{"compound": "MoNiSi", "space_group": "Pnma", "method": "r2SCAN meta-GGA", "energy of formation [eV/atom]": -0.48}
{"compound": "S4 Se3 Te1 Zn8", "space_group": "Pmm2, #25", "system": "neutral Se-site vacancy (site 2 of 2), 32-atom supercell", "method": "HSE06 hybrid DFT", "mean outward shift of the defect site's first shell of neighbours [Å]": -0.178, "largest shift of a host atom [Å]": 0.675}
{"compound": "monoclinic AlNbO4", "system": "Hf dopant on an Al site, substituted fraction x = 1/6", "method": "HSE06 hybrid DFT", "calculated widest gap near the Fermi level [eV]": 3.761, "calculated gap between filled and empty levels [eV]": 1.300, "net spin moment of the cell [μB]": 1, "largest spin moment on one atom [μB]": 0.409}
{"compound": "Na2 O6 Si1 Te1", "space_group": "R3, #146", "system": "Ta dopant on a Te site, substituted fraction x = 1/4", "method": "r2SCAN+D3(BJ)", "substitution energy [eV]": -4.28}
{"compound": "Ca2 Mg3 Y1", "space_group": "P4/mmm, #123", "system": "Zn dopant on a Mg site (14-fold site), substituted fraction x = 1/12", "method": "DFT (PBEsol)", "substitution energy [eV]": -0.28}
{"compound": "Pb5 S3 Te2", "space_group": "R-3m, #166", "method": "MACE-MPA-0 (machine-learned potential)", "remark": "without LO-TO splitting", "top optical phonon [cm-1]": 237}
{"compound": "In1 N1 Ti2", "system": "(11-20) film, thickness: approx. 9 Å, indexing: ordered cell", "method": "r2SCAN meta-GGA", "work function [eV]": 3.68}
{"compound": "Ta2Mo2SSe7", "space_group": "Pm", "system": "I substituting for Se (site 4 of 7), 1 in 14", "method": "rVV10", "density of states within about 0.4 eV of the Fermi level [states/eV per atom]": 0.474}
{"compound": "RuAl12", "space_group": "Im-3", "system": "neutral Ru-on-Al antisite, 26-atom cell", "method": "DFT (PBEsol)", "density of states within about 0.4 eV of the Fermi level [states/eV per atom]": 0.347}
{"compound": "Ge1 Te2", "space_group": "I-42d, #122", "system": "(110) slab, slab thickness = 8.3 Å", "method": "HSE06 hybrid DFT", "electron affinity [eV]": 4.03}
{"compound": "Al5 As5 Sc1 Se1", "space_group": "P1, #1", "method": "r2SCAN meta-GGA", "density of states within about 0.4 eV of the Fermi level [states/eV per atom]": 0.158, "shear modulus (Hill average) [GPa]": 54.14, "Young's modulus (Hill average) [GPa]": 134.7, "highest zone-centre vibration of the computed cell [cm⁻¹]": 345.2, "energy of mixing from Sc6As5Se and Al6As5Se in the C2/m structure [meV/atom]": 39.43, "Poisson's ratio (Hill average)": 0.244}
{"compound": "Sn4Ge4Se7S", "space_group": "P1", "method": "r2SCAN+rVV10", "energy of formation [eV/atom]": -0.35}
{"compound": "MgZn2S2Se", "space_group": "Imm2", "method": "rev-vdW-DF2", "remark": "doubtful: it includes the strain energy of another functional's geometry", "energy of formation [eV/atom]": -1.02}
{"compound": "Ni1 Rh3", "space_group": "Pm-3m, #221", "system": "(111) slab, slab thickness = 10.7 Å", "method": "DFT (PBEsol)", "mean distance to the nearest neighbour [Å]": 2.595, "distance between the film's outermost nuclei [Å]": 8.532, "shortest distance between two atoms [Å]": 2.568}
{"compound": "cubic Ba2CaWO6", "system": "(110) slab, slab thickness = 8.9 Å", "method": "HSE06 hybrid DFT", "electron affinity [eV]": 2.43}
{"compound": "Mg1 P3 Rh4 Y2", "space_group": "C222, #21", "system": "Zr dopant on an Y site, substituted fraction x = 1/6", "method": "r2SCAN meta-GGA", "lattice constant a [Å]": 5.507, "lattice constant b [Å]": 5.508, "lattice constant c [Å]": 10.71, "mean distance from the doped site to its 16 nearest neighbours [Å]": 3.124, "change in volume per atom [%]": -0.850}
{"compound": "Ag1 Cu2 Mg3", "space_group": "P4/mmm, #123", "system": "neutral C interstitial defect, 24-atom supercell, elemental reference states", "method": "optB88-vdW", "remark": "doubtful: it includes the strain energy of another functional's geometry", "defect formation energy [eV]": 1.62}
{"compound": "TiO2-II", "space_group": "Pbcn", "system": "Ba substituting for Ti, 1 in 16", "method": "r2SCAN meta-GGA", "substitution energy [eV]": 6.70}
{"compound": "HgGeS", "system": "(11-20) film, about 9 Å thick, with Si for the outermost Ge", "method": "r2SCAN meta-GGA", "calculated smallest direct gap [eV]": 1.087}
{"compound": "Cl6 Cs2 Fe1 Li1", "space_group": "Fm-3m, #225", "system": "(110) slab, slab thickness = 7.1 Å", "method": "r2SCAN+rVV10", "remark": "not the ground state", "calculated band gap [eV]": 1.73}
{"compound": "S8 Se2 Ta1 W4", "space_group": "P1, #1", "system": "P dopant on a Se site (site 2 of 2), substituted fraction x = 1/4", "method": "r2SCAN+D3(BJ)", "remark": "doubtful: the average over energy may be far from the value at the Fermi level itself, and can even change the other way", "density of states within about 0.4 eV of the Fermi level [states/eV per atom]": 0.280}
{"compound": "La3MnGa3Ge2", "space_group": "P-62m", "system": "(10-10) surface, 6.2 Å film", "method": "HSE06 hybrid DFT", "remark": "not the ground state; doubtful: it includes the strain energy of another functional's geometry", "surface energy [J/m2]": 1.01}
{"compound": "La2PtAs2", "space_group": "P63/mmc", "system": "(10-10) surface, 11.3 Å film", "method": "DFT (PBEsol)", "work function [eV]": 3.11}
{"compound": "Si", "space_group": "Ia-3", "system": "Mg substituting for Si, 1 in 64", "method": "vdW-DF3-opt2", "remark": "doubtful: it includes the strain energy of another functional's geometry", "substitution energy [eV]": 0.99}